compound  symmetry  system  method  remark  electron band mass [m₀]
Cs2KAg3O6  C2/m  on the lattice of KRb2Ag3O6  DFT-r2SCAN  doubtful  1.01